DFT results

MoThBa$_{2}$O$_{6}$ (I4/m)
functional: r2SCAN+U
splitting between the top valence band and the next same-spin band: 0.00 eV